Within rev-vdW-DF2, the band of the antisymmetric Si-C stretch of CH3 bonded to Si (mixed with the rock of CH3 bonded to Si; one mode per cell) at the reacting site after the step SiMe3(NMe2) → SiMe3* + NMe2* on bare α-quartz SiO2(0001), closed by siloxane bridges (1.4 nm² cell) (remark: such values missed their lab check in r2SCAN+rVV10; the product may have lower forms) is found to have a harmonic wavenumber of 666 cm⁻¹. Within PBEsol, the band of the less bonded N-H stretch of hydrogen-bonded NH2 bonded to Hf and Si (one mode per cell) at the reacting site before the step N-HfCl3* + NH3 → N-HfCl2(NH2)* + HCl (earlier: HfCl4 binds at N-H and loses Cl as HCl) on β-Si3N4(0001) with 6.0 NH2 and 6.0 NH per nm² (1.5 nm² cell) (remark: such values missed their lab check in r2SCAN+rVV10) is found to have a harmonic wavenumber of 3369 cm⁻¹. The band of the Si-Cl stretch of Cl bonded to Si (one mode per cell) at the reacting site after the step Si-H* + HfCl4 → Si-Cl* + HfHCl3 on Si(100)-(2×1) with the dangling bond of each dimer atom saturated by H (A_cell = 1.2 nm²) was studied in rev-vdW-DF2 (remark: the product may have lower forms), where its harmonic wavenumber equals 501 cm⁻¹. The band of the skeletal bend at CH bonded to two C and Hf (mixed with the bend of CH bonded to two C and Hf; skeletal bend at Hf bonded to 10 C, Cl and O; the higher in wavenumber of 2 such; 4 modes per cell) at the reacting site after the step O-H* + HfCp2Cl2 → O-Hf(C5H5)2Cl* + HCl on hydroxylated monoclinic HfO2(-111), with 2.3 terminal OH and 2.3 bridging OH per nm² (1.3 nm² cell) was studied in PBEsol (remark: such values missed their lab check in r2SCAN+rVV10; the product may have lower forms), where its intensity-weighted mean harmonic frequency equals 827 cm⁻¹. Within rev-vdW-DF2, the band of the C-C stretch of CH2 bonded to two C (mixed with the bend of CH bonded to two C and Ru; one mode per cell) at the reacting site after the step Ru(chd)(CO)3 → Ru(chd)(CO)2* + CO (chd = 1,3-cyclohexadiene) on OH-terminated α-Al2O3(0001) with 15.3 bridging OH nm⁻² (A_cell = 1.4 nm²) (remark: such values missed their lab check in r2SCAN+rVV10; the product may have lower forms) is found to have a harmonic wavenumber of 871 cm⁻¹.